DFT results

Formula  Space group  Method  Sc 3d PDOS per atom integrated over occupied states  Mean energy of the filled scandium 3d states measured from the Fermi level [eV]  Hf 5d PDOS per atom integrated over occupied states  Mean energy of the filled hafnium 5d states measured from the Fermi level [eV]  Ag 4d PDOS per atom integrated over occupied states  Mean energy of the filled silver 4d states measured from the Fermi level [eV]
Sc2Hf2Ag  I4/mmm  r2SCAN  1.8  -1.22  3.1  -1.43  9.8  -5.31